| Compound | Symmetry | Functional | Remark | Result |
|---|---|---|---|---|
| Ga$_{3}$N$_{5}$Y$_{2}$ | Imm2 | HSE | - | calculated minimum vertical band gap 1.994 eV; harmonic mean of the directional hole effective masses 0.842 m0 |
| C$_{2}$Nb$_{3}$ | P4/mbm | GGA-PBEsol | without LO-TO splitting | maximum zone-center phonon frequency (no LO-TO splitting) 548 cm-1 |